Compound; Symmetry; Method; Mean density of states in a window of roughly ±0.2 eV centred on E_F [states/eV per atom]
O6Rb2RuSc; Fm-3m; LDA (VWN); 0.402